Calculated properties

formula, symmetry, case, theory, net magnetization [Bohr magnetons per atom]
AcCuF6, "C2/m, No. 12", at 10 GPa, HSE06 hybrid DFT, 0.0